First-principles data

We ran r2SCAN on PrSbTe in P4/nmm and found that its mean ε2 of the transitions between bands from 800 to 2500 nm is 10.2, its mean absorption of a small sphere in water from 700 to 1350 nm is 8.3 μm² per μm³ and its mean absorption of a small sphere in water from 400 to 700 nm is 14.3 μm² per μm³.

We ran r2SCAN on Sc3SbSe2 in C2/c and found that its mean ε2 of the transitions between bands from 800 to 2500 nm is 6.0, its mean absorption of a small sphere in water from 700 to 1350 nm is 17.7 μm² per μm³ and its mean absorption of a small sphere in water from 400 to 700 nm is 15.4 μm² per μm³.

We ran r2SCAN on the Rh-Cu compound Rh4Cu in R-3m and found that its mean ε2 of the transitions between bands from 800 to 2500 nm is 87.0, its mean absorption of a small sphere in water from 700 to 1350 nm is 1.5 μm² per μm³ and its mean absorption of a small sphere in water from 400 to 700 nm is 8.0 μm² per μm³.

When Ca4Au5Ge3 (calcium gold germanide) in Cm is calculated with r2SCAN, the mean ε2 of the transitions between bands from 800 to 2500 nm is 30.1, the mean absorption of a small sphere in water from 700 to 1350 nm is 4.7 μm² per μm³ and the mean absorption of a small sphere in water from 400 to 700 nm is 17.7 μm² per μm³.